* oxygen interstitial near the heterointerface of an amorphous Al<sub>2</sub>O<sub>3</sub> film on amorphous InGaZn<sub>4</sub>O<sub>7</sub>, 0.3 Å deep in the amorphous Al<sub>2</sub>O<sub>3</sub> measured from interface #2, number of Al bonds 3 for charge 0 e and 3 for charge -2 e: r2SCAN meta-GGA (remark: one site in one model; shallow levels aren't counted; the defect moves or rebonds away from this site) stable charge state at the a-InGaZn<sub>4</sub>O<sub>7</sub> VBM 0.00 e, q at E<sub>F</sub> = E<sub>CBM</sub> of amorphous InGaZn<sub>4</sub>O<sub>7</sub> -2 e
* interstitial Ag near the interface of amorphous HfO2 on amorphous InGaZn4O7, 3.7 Å into the amorphous InGaZn4O7 from interface 2, bonded to 4 O at charge +5, bonded to 3 O + 3 Zn at charge +1: HSE06 hybrid DFT (remark: one site in one model; shallow levels aren't counted; includes a wider rearrangement of the stack; the defect moves or rebonds away from this site; its depth differs with its charge) stable charge state at the a-InGaZn<sub>4</sub>O<sub>7</sub> VBM 5 e, q at E<sub>F</sub> = E<sub>CBM</sub> of amorphous InGaZn<sub>4</sub>O<sub>7</sub> 1 e